Calculated properties

WC predicts that hexagonal copper(II) selenide has a density of states within about 0.4 eV of the Fermi level of 0.358 states/eV per atom.

GGA-PBEsol gives tetragonal Sr2MnFeO6 (strontium manganese iron oxide) (space group P4/mmm) a largest spin moment on one atom of 2.791 μB.

MACE-MPA-0 (machine-learned potential) predicts that monoclinic RuNiSi2 (ruthenium nickel silicide) (space group P21) (uniaxial strain ε = -3% along [001]) has a lowest optical phonon at the zone centre (negative if imaginary) of 107.6 cm⁻¹.

r2SCAN+rVV10 predicts that CoPtNi2 (space group P2/m) has a magnetic moment of 0.96 μB per atom.

GGA-PBE predicts that orthorhombic BaPbRu2O6 (barium lead ruthenium oxide) (space group Imm2) has a magnetic moment of 0.38 μB per atom.

MACE-MPA-0+D3(BJ) (machine-learned potential) gives cubic ZnTeO4 (space group F-43m) a longitudinal speed of sound in a polycrystal of 4.883 km/s, a transverse speed of sound in a polycrystal of 1.525 km/s and an elastic Debye temperature of 170.9 K.

PET-MAD-S 1.6 (machine-learned potential) gives tetragonal Mg2HgSeTe2 (space group I-4m2) ((001) in-plane biaxial strain of +1.2%) a lowest optical phonon at the zone centre (negative if imaginary) of 30.03 cm⁻¹.

LDA (VWN) predicts that O1-nickel dioxide ((0001) in-plane biaxial strain of +0.75%) has a calculated smallest direct gap of 0.902 eV.

GGA-PBEsol predicts that rhombohedral ordered In0.5Al0.5N (space group R3m) (pressure: 3 GPa) has a volume of 12.7 Å³ per atom.

GGA-PBE predicts that tetragonal intermetallic CoPd (space group P4/mmm) (ISPIN = 1) has a calculated band gap of 0.00 eV. When Pd0.5Co0.5 (alloy) is measured, the band gap is 0 eV (metallic, no gap).

r²SCAN gives tetragonal RbK2Mn2F7 (rubidium potassium manganese fluoride) (space group I4/mmm) ((001) in-plane biaxial strain of +1.5%) (remark: not the ground state; without LO-TO splitting) a highest zone-center phonon of 421 cm⁻¹.

PET-MAD-S 1.6 (machine-learned potential) predicts that monoclinic ordered InP0.25As0.5Sb0.25 (space group Pm) (remark: without LO-TO splitting) has a highest zone-center phonon of 293 cm⁻¹.